[r2SCAN+U+rVV10] TlCa₂MnCl₈ [P2/m]: magnetic moment = 0.00 μB/atom
[r2SCAN] Ti₄TaIn₃ [I4/mmm]: magnetic moment = 0.00 μB/atom
[r2SCAN] Ag2IrCl2F4 [P-1]: magnetic moment = 0.00 μB/atom
[r2SCAN] CaIrF6 [R-3]: magnetic moment = 0.12 μB/atom
[r2SCAN+U] CoTiWO₆ [P-31c]: magnetic moment = 0.00 μB/atom
[r2SCAN] Sr3MnN4 [P1]: magnetic moment = 0.12 μB/atom
[r2SCAN] Sc₁₃Ni₂ [P-1]: magnetic moment = 0.00 μB/atom
[r2SCAN] TaNb(PO₄)₃ [R3c]: magnetic moment = 0.06 μB/atom
[r2SCAN+U] Fe₅Sb(PO₄)₆ [P1]: magnetic moment = 0.08 μB/atom
[r2SCAN+U+rVV10] Tl₃Mn₂SnCl₉ [P-3m1]: magnetic moment = 0.00 μB/atom
[r2SCAN+rVV10] Na₃Ce₂ZrSe₆ [C2/m]: magnetic moment = 0.00 μB/atom
[r2SCAN] ScZrP [Pnma]: magnetic moment = 0.05 μB/atom